Computed values

An O atom (bonded to 1 In, 1 Ga and 1 Zn; to 2 In, 1 Ga and 1 Zn without the defect; 2.99 Å from the defect) at interstitial H (charge -1; as a hydroxyl; nearest metals Zn at 2.4 Å, Zn at 2.5 Å, Zn at 2.6 Å, In at 3.3 Å and Ga at 3.4 Å) in amorphous InGaZnO4 of low density (5.53 g/cm³) was studied in LAK on r2SCAN geometries (remark: such values missed their lab check; a learned potential made the glass; it may ionize in a larger cell; metals trap two of the electrons, and in HSE06 such forms are almost never as stable as charge +1; includes a lasting rearrangement of the glass), where its ¹⁷O C_Q equals 2.26 MHz.
Within HSE06 on r2SCAN geometries, an O atom (bonded to 3 In and 1 Zn at 1.98 to 2.33 Å) in amorphous In-Zn oxide (In:Zn = 1:1) (defect-free, quenched sample 3) (remark: such values missed their lab check; a learned potential made the glass) is found to have a ¹⁷O C_Q of 3.22 MHz.